{"formula": "hexagonal BaCaNH", "sg": "P6_3mc", "xc": "r²SCAN", "cell volume per atom [Å³/atom]": 19.3}
{"formula": "monoclinic OsRuRh8", "sg": "P2/m", "case": "-3% biaxial strain in the (100) plane, other dimensions held", "xc": "HSE06", "ΔE vs. the undeformed cell [meV atom⁻¹]": 64.67, "avg. in-plane stress (+ = tension) [GPa]": -28.08}
{"formula": "Ti6MoCu", "sg": "Pmmm", "xc": "rev-vdW-DF2", "electronic density of states near the Fermi level (within about 0.2 eV) [states/eV per atom]": 1.307}
{"formula": "triclinic C10H20MgO12", "sg": "P-1", "xc": "PET-OMat-S+D3(BJ) (machine-learned potential)", "remark": "without LO-TO splitting", "top zone-centre optical mode [1/cm]": 3510}
{"formula": "monoclinic In5GaAs2Sb4", "sg": "Pm", "case": "+0.5% uniaxial strain along [010]", "xc": "PBEsol", "ΔE vs. the undeformed cell [meV atom⁻¹]": 0.126, "axial stress under uniaxial loading (tensile positive) [GPa]": 0.359}
{"formula": "cubic PtTi7", "sg": "Fm-3m", "xc": "PBEsol", "ΔEf [eV atom⁻¹]": -0.16}
{"formula": "orthorhombic W2TiMoSe8", "sg": "Pmm2", "xc": "rev-vdW-DF2", "cell volume per atom [Å³/atom]": 20.8}
{"formula": "Y3Sc3C2", "sg": "C2/m", "case": "C2/m order with 61% unlike pairs", "xc": "TM", "remark": "doubtful: it includes the strain energy of another functional's geometry", "energy relative to the ordered C2 structure [meV atom⁻¹]": -8.922}
{"formula": "orthorhombic benzene (C6H6)", "case": "+2.25% biaxial strain in the (010) plane", "xc": "r2SCAN+D3(BJ)", "harmonic average of the effective mass of holes over crystal directions [m0]": 2.354, "ΔE vs. the undeformed cell [meV atom⁻¹]": 0.358, "avg. in-plane stress (+ = tension) [GPa]": 0.174}
{"formula": "tetragonal YNi4Si6", "sg": "I-42m", "xc": "PET-OMat-S (machine-learned potential)", "frequency of the lowest Γ-point optical mode (negative values denote imaginary frequencies) [1/cm]": -26.68}
{"formula": "ordered BiOCl0.5Br0.5", "case": "nanosheet, -1% biaxial strain in its plane", "xc": "PBEsol", "ΔE vs. the undeformed cell [meV atom⁻¹]": 2.207, "average in-plane stress (tensile positive) [N/m]": -1.367}
{"formula": "tetragonal HfTiCu", "sg": "P4/nmm", "case": "+1.5% biaxial strain in the (110) plane", "xc": "LDA", "electronic density of states near the Fermi level (within about 0.2 eV) [states/eV per atom]": 0.649}
{"formula": "orthorhombic Ni3Sb2", "sg": "Ibam", "xc": "AM05", "electronic density of states near the Fermi level (within about 0.2 eV) [states/eV per atom]": 0.479}
{"formula": "rhombohedral MoRu", "sg": "R-3m", "xc": "PET-OMat-S (machine-learned potential)", "cell volume per atom [Å³/atom]": 14.8}
{"formula": "rhombohedral PbZrN2", "sg": "R-3m", "xc": "LDA", "remark": "without LO-TO splitting", "top zone-centre optical mode [1/cm]": 560}
{"formula": "In4GaN5", "sg": "I-4", "case": "+1.2% biaxial strain in the (001) plane", "xc": "GFN1-xTB (tight binding)", "ΔE vs. the undeformed cell [meV atom⁻¹]": 1.551, "avg. in-plane stress (+ = tension) [GPa]": 1.262}